Al10MoW (P312, #149), Sn_{Al} center (site 5 of 5), sublattice concentration 1/30; PBE; energy of substitution 1.13 eV
InAlSb2 (R3m), (11-20) surface, 4.5 Å film; PBE+D3; computed min. direct gap 1.386 eV
HfPtSi (F-43m), (110) surface, 4.3 Å film; PBE; ionisation energy 4.02 eV
AlInPAs (Pm, #6), Al_{i}^{×} center, 24-atom simulation cell, with respect to the elemental phases; PBEsol (remark: doubtful); ΔE_f 2.84 eV
(001)-oriented rock-salt NaI surface, film 12.8 angstroms in thickness; r2SCAN; surface energy 0.13 J m⁻²
tetragonal FeTe (P4/nmm), neutral Te vacancy, 32-atom cell, Te-rich; MACE-MPA-0 (machine-learned potential) (remark: doubtful: it includes the strain energy of another functional's geometry); ΔE_f 1.73 eV
MnNiAlSi (F-43m), (110) surface, 8.0 Å film; PBE; vacuum work function 4.59 eV
(110)-oriented B2 RuSi surface, film 6.1 angstroms in thickness; LDA; average distance from each atom to its closest neighbor 2.467 Å; slab thickness d between the centres of the outermost atoms 4.125 Å; min. internuclear distance 2.428 Å
(100)-oriented Ga2BAs3 surface (Imm2, #44), film 5.7 angstroms in thickness; PBE; electron affinity (EA) 4.78 eV
NbTaHfSr3O9 (Amm2, #38); PBEsol; computed band gap 0.00 eV
AlIn2As2Sb (Imm2, #44); r2SCAN; heat of formation -0.36 eV/atom
NaNbO3 (R3c); SevenNet-l3i5+D3(BJ) (machine-learned potential); heat of formation -2.46 eV/atom; vs experiment: NaNbO3 (Pbcm): formation enthalpy -1315.9 kJ/mol (298 K)